- YTiO3 [R-3c]: PBEsol+U largest local spin magnetic moment μ_spin 0.830 μ_B [experiment: YTiO3 (Pnma): ordered moment = 0.77 μB (powder, for Ti, low temperature, neutron diffraction)]
- Cr3MnNi2B4 [Cmcm]: GGA-PBE largest local spin magnetic moment μ_spin 0.840 μ_B